Simulation summary

* POF (Pna2_1, no. 33): r2SCAN+rVV10 average Bader volume per P atom 14.9 Å^3, average Bader volume per O atom 15.6 Å^3, average Bader volume per F atom 15.8 Å^3